Calculated properties

PBEsol on HSE06 geometries gives Ta on Hf's site next to Y on Zr's site in HfZrO4 (Pc) (polar orthorhombic phase, Hf and Zr in alternate (001) planes, charge +1, spin 1/2, about C1 symmetry, nucleus: Y with 8 O at 2.19 to 3.02 Å, part of the defect, 2.38 Å from the atom with the most spin) (remark: a lower, rearranged state exists; the isotropic part lacks core polarization) a ⁸⁹Y isotropic hyperfine coupling constant of 1.06 MHz and an anisotropic ⁸⁹Y hyperfine parameter b (A∥ = a + 2b) of -0.54 MHz.
r2SCAN ΔSCF on r2SCAN+rVV10 geometries gives an O atom (in H2HfO2; bonded to H and Hf; one of 2 alike) of the adsorbed product of the step O-H* + O-Hf(OH)3* → (O)2Hf(OH)2* + H2O (earlier: HfCl4 binds at O-H and loses Cl as HCl, then H2O replaces the grafted group's Cl with OH, releasing HCl (three times)) on hydroxylated α-Al2O3(0001), with 15.3 bridging OH per nm² (coverage 0.73 per nm²) (remark: not checked against measurements; the product may have lower forms) an initial-state component of the O 1s binding energy shift with respect to O coordinated by 2 H atoms in gaseous H₂O of -1.61 eV.
PBEsol on HSE06 geometries gives Mn on Ti's site in tetragonal SrTiO3 (I4/mcm) (charge 0, spin 3/2, about C1 symmetry, nucleus: Ti with 6 O at 1.87 to 2.04 Å, 3.87 Å from the atom with the most spin, mean of 3 alike) (remark: hardly checked against measurements for such a metal; some of the distortion may be the host's own; its structure isn't quite that of the measured centre) a ⁴⁷Ti Fermi contact term a_iso of 0.85 MHz and an axial component of the ⁴⁷Ti hyperfine tensor, (A∥ − a_iso)/2 of 0.02 MHz.
r2SCAN on r2SCAN+rVV10 geometries gives the adsorbed product of the step AlMe* → Al* + Me* (earlier: AlMe3 monomer dissociates at its bond to Me, then the fragment gives Me to the face) on bare Cu(111) (coverage 1.14 per nm²) (remark: the product may have lower forms) a work function of the adsorbate-covered surface of 4.53 eV.
r2SCAN meta-GGA gives a Ga atom (bonded to 5 O; 3.97 Å from the defect) at an O vacancy holding one H (charge -1; as H on metal; the missing O was bonded to 2 Ga and 1 Zn; nearest metals Ga at 1.7 Å, Zn at 1.9 Å, Ga at 2.5 Å, Zn at 3.2 Å and Ga at 3.3 Å) in amorphous In-Ga-Zn oxide (In:Ga:Zn = 1:3:6) (remark: such values missed their lab check; a learned potential made the glass; it may ionize in a larger cell; metals trap two of the electrons, and in HSE06 such forms are almost never as stable as charge +1) a ⁷¹Ga C_Q of -19.6 MHz and an electric field gradient asymmetry parameter of 0.58.
r2SCAN molecular dynamics predicts that one impact of a neutral 25 eV Ne atom on rearranged form of amorphous Si3N4 with NH2 and NH (incident along the normal, on a line that passes 1.12 Å from N 4.2 Å below the top and 0.41 Å from Si 5.2 Å below the top, slab at 0 K, depths below the host's highest atom, negative above it) (remark: one trajectory, not a mean; a learned potential made the glass) has a distance from the impinging particle to its closest neighbor after 147.4 fs of simulation time of 3.12 Å.
LAK ΔSCF on r2SCAN geometries predicts that an In atom (with a share of the trapped electrons; neighbours O at 2.16, 2.23, 2.24, 2.25 and 2.52 Å; nearest metal Zn at 2.75 Å; 2.0 Å from the defect) at an O vacancy (charge 0; the missing O was bonded to 3 In and 1 Zn; nearest metals Zn at 1.7 Å, In at 2.0 Å, In at 2.2 Å, In at 2.8 Å and Zn at 3.0 Å) in amorphous In-Ga-Zn-O (In:Ga:Zn = 5:1:3) (remark: not checked against measurements; a learned potential made the glass; it may ionize in a larger cell) has an In 3d core-level shift (CLS) from the mean In binding energy in the pristine film of -0.60 eV.
DFT-LDA gives rutile TiO₂ with 4 Ti replaced by Sb, plus 1 Ti vacancy, per 16 formula units (most favorable arrangement found, cell and ions relaxed, space group C2/m, axes referred to ideal rutile, a ≤ b) (remark: not checked against measurements; the rutile cell can't hold a distortion that may lower it) a unit cell parameter a of 4.594 Å, a cell parameter along the b axis of 4.599 Å, a unit-cell edge length c of 2.963 Å, a volume per formula unit of 31.30 Å³ and a maximum deviation of the cell angles from 90° of 0.6 °.
binary-encounter-Bethe (BEB) theory on Hartree-Fock orbitals with an ωB97M-V threshold predicts that gaseous BBr3(NHMe2) (name: tribromo(dimethylamine)boron) (remark: not checked against measurements) has a ⟨σ_ion v⟩ for Maxwellian electrons at kT_e = 2 eV of 6.9e-16 m³/s, a ⟨σ_ion v⟩ for Maxwellian electrons at kT_e = 3 eV of 5.4e-15 m³/s, a ⟨σ_ion v⟩ for Maxwellian electrons at kT_e = 5 eV of 3.3e-14 m³/s and a ⟨σ_ion v⟩ for Maxwellian electrons at kT_e = 10 eV of 1.6e-13 m³/s.
LC-ωPBE-D3(BJ)/SMD//B3LYP-D4 predicts that the aqueous cleavage of the Si-O bond of SiH(CH3)2-OSiH3 (a cluster model of a silylated oxide or low-k film) by water (helped by H3PO4) (3 further explicit waters, etchant at 1 mol/L, associative path) (remark: this method missed its lab check) has an effective activation Gibbs energy at 25 °C (maximum rise above the lowest preceding minimum, reactants included) of 91.5 kJ mol⁻¹ and a log₁₀(k_TST/s⁻¹) per bond (25 °C, [etchant] = 1 M) of -3.2.
LAK on r2SCAN geometries gives an O atom (bonded to 3 In; 3.18 Å from the defect) at an O vacancy holding one H (charge -1; as H on metal; the missing O was bonded to 2 In and 2 Ga; nearest metals Ga at 1.6 Å, Ga at 1.7 Å, In at 2.5 Å, In at 2.9 Å and In at 3.5 Å) in amorphous In-Ga-Zn-O (In:Ga:Zn = 3:2:1) (remark: such values missed their lab check; a learned potential made the glass; metals trap two of the electrons, and in HSE06 such forms are almost never as stable as charge +1; includes a lasting rearrangement of the glass) a ¹⁷O NMR quadrupolar coupling parameter C_Q of 4.80 MHz.
ωB97M-V//r2SCAN+rVV10 gives the reaction NiI* + Cl* → NiClI(g) at the added Ni atom (originally bonded to 4 Cl) on NiCl2(10-14) with one added NiCl2 unit (1.44 nm² cell) (remark: not checked against measurements) an energy required for desorption of the etch product of 1.56 eV.
r2SCAN meta-GGA predicts that an O atom (bonded to 1 In and 2 Ga; 1.88 Å from the defect) at interstitial H (charge +1; as a hydroxyl; nearest metals Zn at 2.6 Å, Ga at 2.8 Å, In at 2.8 Å, In at 2.8 Å and Ga at 2.9 Å) in amorphous In-Ga-Zn-O (In:Ga:Zn = 2:1:3) (remark: such values missed their lab check; a learned potential made the glass; includes a lasting rearrangement of the glass) has a ¹⁷O NMR quadrupolar coupling parameter C_Q of 4.27 MHz and an electric field gradient asymmetry parameter of 0.10.
r2SCAN ΔSCF on r2SCAN+rVV10 geometries predicts that a C atom (bonded to H and 2 C; one of 3 alike) of intact adsorbed pyridine on bare TiO₂ anatase (101) surface (coverage 0.86 × 10¹⁴ cm⁻²) (remark: not checked against measurements) has a shift in C 1s binding energy relative to C with H and 2 C neighbours in gas-phase pyridine, averaged over 3 such atoms of 0.08 eV, an initial-state part of the C 1s shift (relative to C bonded to H and 2 C in gaseous pyridine, a mean over 3 such atoms) of 1.19 eV and a final-state (screening) part of the C 1s shift (relative to C bonded to H and 2 C in gaseous pyridine, a mean over 3 such atoms) of -1.11 eV.
PW6B95-D3(BJ)//ωB97X-D3(BJ) gives Rh(C2H4)2Cp + HBr → Rh(C₂H₄)₂Br + CpH (gas phase) (remark: the same calculation in ωB97M-V missed its lab check on activation energies) a Δ‡H at 298 K (singlet PES, referenced to separated reactants) of 72.8 kJ mol⁻¹.
rev-vdW-DF2 predicts that the reaction Ir(CH2CHCHCH2)(Cp)* + O* → Ir(CH2CHCHCH2)* + cyclo[CH(O)CHCHCHCH]* on Ir(111) precovered with 7.4 O per nm² (simulation cell of 1.61 nm² in the surface plane) (remark: this method missed its lab check on clean surfaces' barriers; the barrier may be too high, as the path starts above the reactants' lowest state; the path may rise further; only an estimate, as no saddle converged) has an activation barrier from reactants adsorbed at infinite separation of 2.40 eV.
HSE06 hybrid DFT gives a S substitutional on C (SC) in 4H-carborundum (P6₃mc) (4H polytype, charge +1, spin 1/2, on the hexagonal site of C, about Cs symmetry, nucleus: Si with 3 C at 1.84 Å and 1 S at 2.31 Å, with the most spin) (remark: the isotropic part lacks core polarization) a weakest principal silicon-29 hyperfine coupling of -22.9 MHz, a ²⁹Si hyperfine parameter A2 (principal values ordered by magnitude) of -23.1 MHz and a ²⁹Si HF tensor principal value Aii (largest in magnitude) of -114 MHz.
HSE06 hybrid DFT gives interstitial O near the interface of Al2O3 on cation-terminated In0.5Ga0.5As(001) (0.7 Å into the In0.5Ga0.5As from interface 2, the lower cation-terminated (001) face of In0.5Ga0.5As against Al2O3, bonded to 1 Al + 1 Ga + 1 In at charge 0, bonded to 1 Al + 1 Ga at charge -2) (remark: one site in one model; the defect moves or rebonds away from this site; this method missed its lab check) a Fermi-contact term A_iso for In-115, atom of highest spin density, q = -1 of 6596.6 MHz.
DD-PBE0 on HSE06 geometries predicts that Ba on Hf's site next to C on O's site in monoclinic HfO2 (P21/c) (charge +1, spin 1/2, on the O site with 3 Hf at a mean 2.08 Å, about C1 symmetry, nucleus: Hf with 7 O at 2.03 to 2.24 Å and 1 C at 2.46 Å, 2.46 Å from the atom with the most spin) (remark: this charge is never the stable one) has a N↑ − N↓ in the atom's Voronoi cell of 0.042 electrons.
r2SCAN with half a core hole predicts that an O atom (neighbours Ga at 1.87 Å (which has 4 O), Zn at 2.00 Å (4 O), Zn at 2.06 Å (3 O), Zn at 2.08 Å (4 O)) in non-crystalline Ga-Zn oxide of metal composition Ga:Zn = 1:5 (defect-free, melt-quenched sample 1, broadened by 1 eV, energy scale aligned to the experimental peak of ZnO) (remark: such values missed their lab check; a learned potential made the glass) has an O K-edge onset energy (σ = 0.25 Mb) of 532.24 eV, a center of gravity of the O K-edge absorption from 528 to 548 eV of 538.79 eV and a position of the only O K-edge absorption peak of 537.1 eV.
r2SCAN+rVV10 gives a 5-atom Mn cluster on monolayer MoSe2 (unreacted with the surface) (remark: this method missed its lab check; rests on an intact structure that is metastable against reacting with the surface; the program warned about an electronic state; its magnetic state differs between methods) a total energy difference, heaped or upright configuration minus flat-lying configuration of -0.40 eV.
HSE06-D3(BJ)//r2SCAN+rVV10 predicts that the etch step (*Ge)2(*GeH)SiH + HCl(g) → (*Ge)(*GeH)SiHCl + *GeH (HCl breaking the Si-Ge back bond) on hydrogen-passivated Si₀.₅Ge₀.₅(100)-2×1 surface with a single H bonded to every dimer atom (at the Si atom initially bonded to one H (1.49 Å) and three Ge (2.38, 2.39, 2.45 Å), 2.38 Å bond cleaved, 1.22 nm² surface cell) (remark: not checked against measurements; one random arrangement of the alloy) has an adsorption energy E_ads before reaction (negative = exothermic) of -0.25 eV, a ΔE (separated reactants → product) of -0.02 eV and an energy of reaction from isolated reactants to product at the most favorable site sampled of -0.17 eV.
LDA on r2SCAN+rVV10 geometries gives a free-standing (0001) film of 7 cation layers cut from wurtzite (P63mc) GaN (2×2 cell, with 3 × (OH⁻ added on the positive face and H⁺ added on the negative face), doped with 1 Sc for Ga per 35 Å² cell, dopants in the middle layers) (remark: not checked against measurements; sensitive to the arrangement of H; its sign can depend on which middle layer the dopants took) a doping-induced shift of the vacuum level at the positive polar face relative to that at the negative polar face of -0.01 eV.
r2SCAN meta-GGA predicts that a Ga atom (bonded to 4 O; 3.88 Å from the defect) at an O vacancy (charge 0; the missing O was bonded to 1 In and 2 Ga; nearest metals Ga at 1.2 Å, In at 2.2 Å, Ga at 2.6 Å, Ga at 2.8 Å and Ga at 3.5 Å) in amorphous In-Ga oxide (In:Ga = 1:2) (remark: not checked against measurements; a learned potential made the glass; with the core hole its sign may differ) has an initial-state Ga 1s binding energy relative to the average for gallium in the defect-free film of 0.02 eV and an initial-state chemical shift of the Ga 1s XPS binding energy from the same atom's defect-free value of 0.08 eV.
ωB97M-V//ωB97X-D3(BJ) predicts that the gas-phase ligand exchange Ti(CH3)2CpCl + Al(CH3)3 → Ti(CH3)3Cp + Al(CH3)2Cl (remark: not checked against measurements) has an enthalpy of reaction at 298 K of 29.4 kJ mol⁻¹, a ΔG of reaction at 100 °C and 1 bar of 22.2 kJ mol⁻¹, a ΔG of reaction at 200 °C and 1 bar of 20.0 kJ mol⁻¹, a ΔG of reaction at 300 °C and 1 bar of 17.8 kJ mol⁻¹ and a ΔG of reaction at 400 °C and 1 bar of 15.5 kJ mol⁻¹.
HSE06 hybrid DFT predicts that Hf migration by the interstitial mechanism in Si2N2O (Cmc21) (path: the lowest for long-range travel along one line, charge +2) (remark: not checked against measurements) has a diffusion barrier of 1.27 eV and a ΔVm (> 0 if the migration barrier rises under compression) of 4.0 Å³.
DD-PBE0 on HSE06 geometries gives the Cd-F pair (Cd_Ga–Fᵢ) in gallium mononitride (spin-1/2 center with charge -1 and roughly C1 symmetry) a summed spin population Σρ(Cd) of 0.02 electrons, a summed spin population Σρ(F) of 0.05 electrons, a summed spin population Σρ(Ga) of -0.01 electrons and a summed spin population Σρ(N) of 0.94 electrons.
r2SCAN meta-GGA predicts that an O atom (bonded to 2 In and 3 Zn at 1.91 to 2.43 Å) in non-crystalline In-Zn oxide of metal composition In:Zn = 1:1 (defect-free quenched configuration #5) (remark: such values missed their lab check; a learned potential made the glass; the sign means little, as η is near 1) has a ¹⁷O NMR quadrupolar coupling parameter C_Q of 1.62 MHz and an electric field gradient asymmetry parameter of 0.98.
r2SCAN meta-GGA gives W hopping between interstitial positions in orthorhombic rhodium monosilicide (Pnma) (lattice parameters b < a < c) (remark: not checked against measurements) an energy barrier for migration parallel to [010] of 0.94 eV, an in-plane migration barrier, (100) plane of 1.24 eV, a migration barrier in all three dimensions of 1.35 eV, a solution energy at the highest saddle point, relative to bulk W of 5.69 eV, an energy of the true interstitial relative to the lowest-energy configuration, in which it occupies a host site of 0.46 eV and a migration barrier for purely interstitial diffusion, without occupying a host lattice site of 0.48 eV.
r2SCAN with a full core hole predicts that an O atom (neighbours Zn at 1.94 Å (which has 4 O), Zn at 2.05 Å (4 O), In at 2.16 Å (6 O), In at 2.33 Å (6 O)) in non-crystalline In-Zn oxide of metal composition In:Zn = 2:1 (defect-free, melt-quenched sample 1, broadened by 1 eV, energy scale aligned to the experimental peak of ZnO) (remark: such values missed their lab check; a learned potential made the glass) has an O K-edge onset energy (σ = 0.25 Mb) of 531.78 eV, a center of gravity of the O K-edge absorption from 528 to 548 eV of 538.11 eV and a position of the only O K-edge absorption peak of 533.9 eV.
rev-vdW-DF2 gives a bilayer of PtSSe (Se-Pt-S from the bottom) on H-MoTe2 in AbA AbC stacking (stacking sequence read from the bottom up, capital letters denote anions, lattice-matched by strain) (remark: not checked against measurements; sensitive to the choice of valence shells) a relative energy vs. AbA BcA stacking of 93.36 meV per unit cell and an interlayer separation measured between the facing planes of atoms of 3.963 Å.
TASK gives interstitial O near the interface of SiO₂ with the polar 4H-SiC faces, (0001) and (000-1) (0.6 Å into a-SiO₂ from interface 2 (C-face 4H-SiC(000-1)/SiO₂), coordinated by 2 Si in charge state 0, by 2 Si in charge state -2) (remark: one site in one model; includes a wider rearrangement of the stack; its rebonding leaves an atom further out short of a bond; the defect moves or rebonds away from this site; not converged with the cell's size; the same calculation in HSE06 missed its lab check) a Fermi level above the 4H-SiC VBM at which charge states 0 and -2 have equal formation energy of 2.31 eV.